LDA gives a (001) superlattice of anatase TiO2 and ZrO2 (2 and 1 cation planes in turn, stress-free, space group C2/c, the ideal anatase cell's axes a ≤ b, single domain at 0 K and fixed strain) (remark: the same calculation in r2SCAN+rVV10 missed its lab check; one mode may be slightly unstable) a lowest principal static dielectric constant of 19.2, a principal static dielectric constant ε_2 (ε_1 ≤ ε_2 ≤ ε_3) of 46.2 and a maximum principal static relative permittivity of 54.4.
rev-vdW-DF2//r²SCAN+rVV10 gives the reaction O-H* + O-Ta(NMe2)4* → (O)2Ta(NMe2)3* + HNMe2 (later ligand exchange; following O-H* + Ta(NMe2)5 → O-Ta(NMe2)4* + HNMe2; the grafted Ta is bonded to one O of the surface) on amorphous SiO2 surface bearing 4.1 OH groups per nm² (1.45 nm² surface cell) (remark: not checked against measurements; one patch of a glass that a learned potential made) a ΔE_rxn (separated products) of 0.13 eV, a best-site reaction energy, products separated of 0.01 eV, an energy of reaction to the adsorbed products (desorption not included) of -0.63 eV and an E_des of the gaseous product of 0.76 eV.
binary-encounter-Bethe (BEB) theory on G0W0 levels//ωB97X-D3(BJ) gives gaseous FeOCl2 (name: dichlorooxoiron) (remark: not checked against measurements) a total cross section for ionization by electron impact at 12 eV of 0.0326 Å², a total cross section for ionization by electron impact at 15 eV of 1.20 Å², a total cross section for ionization by electron impact at 20 eV of 3.69 Å², a total cross section for ionization by electron impact at 30 eV of 7.11 Å², a total cross section for ionization by electron impact at 50 eV of 10.2 Å² and a total cross section for ionization by electron impact at 70 eV of 11.0 Å².
DD-r²SCAN predicts that B on Si's site next to a vacancy of N in β-Si3N4 in P63/m (on the N site with 3 Si neighbours at a mean 1.73 Å, net spin 0 μB at charge 0 and 1 μB at charge -1) (remark: one charge is never the lowest (negative U); from an extrapolated curve; such barriers missed their lab check, and real ones can be far lower) has a classical electron trapping barrier from configuration-coordinate potential energy curves, defect charge 0 before capture of 0.17 eV.